Computed values

According to DFT-r2SCAN, HgCd3Te4 [I-42m] has a calculated band gap Eg of 0.7 eV. Experimentally, Cd0.75Hg0.25Te (alloy, F-43m) has an optical gap of 1.03 eV (film, electrodeposited, annealed at 300 C, optical absorption).